First-principles data

We ran DFT (r2SCAN) on CsLiMg6(BF4)14 (space group P-3) and found that its shear modulus is 5 GPa and its elastic modulus is 10 GPa.